Simulation summary

At the PET-MAD-S 1.6 (machine-learned potential) level, HgCsBrICl [P2_1/m] shows a volume per atom of 43 A^3/atom.

At the MS1 level, AlRuSr2O6 [Fm-3m] (+0.5% equibiaxial strain in (001)) (remark: not the ground state) shows a volume per atom of 12 A^3/atom.

At the r2SCAN level, YAcNa2S4 [P2/m] shows a volume per atom of 25 A^3/atom.

According to HISS+SOC, V2SnBaO8 [P-3m1] has a volume per atom of 16 A^3/atom.

According to AM05, Zn4RbP2As [P4/mmm] has a volume per atom of 21 A^3/atom.

According to rev-vdW-DF2, AlGaZn3Se6 [R3m] has a volume per atom of 23 A^3/atom.

According to r2SCAN+D3(BJ), LuSb2O4Cl [P4/mmm] (+1.6% equibiaxial strain in (100)) has a volume per atom of 15 A^3/atom.

At the PET-OMAD-S (machine-learned potential) level, AuCu3N [Pm-3m] shows a volume per atom of 12 A^3/atom.

According to rVV10, Ga6Se5S [P3m1] (+2.4% [1-100] uniaxial strain) has a volume per atom of 25 A^3/atom.

At the r2SCAN level, Pb2Au2LiNaTe4 [P2] shows a volume per atom of 31 A^3/atom.

According to WC, ZnSr3 [P4/mmm] has a volume per atom of 37 A^3/atom.

According to SevenNet-l3i5 (machine-learned potential), InPd [Pm-3m] (+1.6% [110] uniaxial strain) has a volume per atom of 18 A^3/atom.